{"compound": "P out-diffusion at the Si-terminated hexagonal MoSi2(10-11) surface", "system": "phosphorus at 1.4 atoms/nm², resurfacing from the most favorable site at most 2.15 Å deep to the most favorable surface site", "method": "BEEF-vdW + harmonic transition-state theory on rescaled rev-vdW-DF2 geometries and vibrations", "remark": "not checked against measurements; a host atom moved far off its site; metastable, as a structure with a displaced host atom lies over 1 eV lower; the saddle leads to a state with a displaced host atom", "log10 k (k in s⁻¹) at 200 °C": 5.4, "log10 k (k in s⁻¹) at 300 °C": 6.7, "log10 k (k in s⁻¹) at 400 °C": 7.7}
{"compound": "amorphous SiBCN with 8% H (modelled as Si28B24N54C8H10)", "system": "reaction Si-N + CH3OH → Si-OCH3 + H-N of one molecule with one Si-N bond, at one 1.78 Å bond picked as typical, with the attacked Si bonded to 4 N, and the leaving N to 3 Si at angles of 111° and 122° to the bond", "method": "transition-state theory on r2SCAN+rVV10", "remark": "not checked against measurements; the glass is a bond-switching model; other bonds change too; this glass's gap and easiest reactions may be those of defects; may be several orders of magnitude too high; no tunnelling or back reaction", "log₁₀ k (k in s⁻¹, from the reactant complex, 25 °C)": -0.2, "log₁₀ k_eff (effective rate per bond in s⁻¹, equilibrium with 1 bar gas, 25 °C)": -34.5}